DFT results

We ran HSE06 on Ge<sub>2</sub>InNaO<sub>6</sub> pyroxene and found that its total magnetic moment per atom is 0.00 Bohr magnetons per atom.